* ErRu2IrB2 in Cmmm: Meep, on r2SCAN WGP extinction ratio at 365 nm 34.0 dB, transmission of the wire grid at 365 nm 65 %
* zirconium niobium carbide ZrNb2C3 in P-3m1: revTPSS formation energy -0.78 eV/atom
* thallium palladium selenide TlPd2Se3 in P-3m1, temperature: 300: DFT-PBEsol τ_4ph⁻¹/τ_tot⁻¹ of heat-carrying modes (300 K, BTE, PBEsol) 10.4 %, mean free path at which the normalised cumulative κph reaches 0.5 at room temperature in PBEsol BTE calculations 23.2 nm
* SrAl9ZrO15(BO3) in P63/m: DFT-r2SCAN rigidity modulus 130 GPa, E 324 GPa
* lead oxide Pb3O4 in Pbam: a photodiode's simulation (drift-diffusion, with HSE06's gap and AMSET on r2SCAN's bands) photodiode cut-off frequency 3.86 GHz, efficiency-bandwidth product 3.86 GHz, J_sat 560.1 A/cm², photodiode quantum efficiency (QE) at 266 nm 100 %
* Ta4Al5 intermetallic in I4/mmm: DFT-r2SCAN volume per atom 16.3 Å3/atom
* CLa3Sb in Cmcm: DFT-r2SCAN (remark: the magnetic order is undecided) largest site-resolved magnetic moment 0.16 μ_B, magnetization 0.13 T, abs((N_↑ − N_↓)/(N_↑ + N_↓)) at EF 12 %
* SrAg2Sn2 intermetallic in I4/mmm: r2SCAN+rVV10 ρ 7.13 g/cc, energy relative to the most stable decomposition products -9 meV per atom, cohesive energy 3.44 eV/atom, density of states at the Fermi level 0.31 per eV per atom
* O7Pt2Tl2 pyrochlore, (111) facet: DFT-r2SCAN (remark: may be polar) surface energy per unit area 1.56 J m⁻²
* Ag2Ga2S3Se in C2: AMSET without the carriers' screening of phonons (r2SCAN's bands fitted to HSE06's, with spin-orbit coupling) polar optical phonon (POP) fraction of intrinsic hole scattering at 600 K 91 %, AMSET p-type PF_best/PF_worst at 600 K and the optimal doping for the best axis 1.4, (S²σ)_max for hole doping along the highest-PF axis (AMSET, T = 600 K) 8.3 μW/(cm K²), AMSET-predicted p-type electrical conductivity at a carrier density of 10¹⁹ cm⁻³ and T = 600 K 9 S/cm, μp from AMSET at 600 K and 10¹⁹ holes/cm³ 6 cm²/(V s)
* CaNaO6WY in P2_1: DFT-r2SCAN volume per atom 12.7 Å3/atom
* dysprosium thallium sulfide Dy3TlS in Pnma, (101) facet: r2SCAN+rVV10 surface energy per unit area 1.26 J m⁻²
* Ag2ZnGeTe4 in I-4, temperature: 300, bands: hse06, doping: 19: Boltzmann transport at a constant relaxation time (r2SCAN's bands fitted to HSE06's, with spin-orbit coupling) S (p = 10¹⁹ cm⁻³, T = 300 K, constant τ) 193 uV/K, conductivity effective mass m*c for 10¹⁹ cm⁻³ p-type doping at room temperature 0.37 m₀, p-type complexity factor Nv*K* at room temperature and p = 10¹⁹ cm⁻³ 1.2, power factor S²σ at optimal hole doping at room temperature for a relaxation time of 10 fs 4.5 μW/(cm K²), maximum p-type power factor along the best axis at room temperature (τ = 10 fs) 5.1 μW/(cm K²), p-type power factor anisotropy at room temperature (best-axis peak over worst-axis value at the same doping) 1.3
* copper titanium sulfide Cu4TiS4 in I-42m: r2SCANh calculated minimum direct band gap 2.57 eV, ρ 4.60 g/cc, energy relative to the most stable decomposition products -60 meV per atom
* As2Bi2S3 in R-3m: optB86b-vdW formation energy -0.25 eV/atom
* Hf3Re2Au intermetallic in P4/mmm: Ziman's formula (on r2SCAN's electron-phonon coupling, with PBEsol's spin-orbit correction) temperature coefficient of the phonon-limited resistivity at room temperature (r2SCAN, with any spin-orbit correction) 0.346 % per K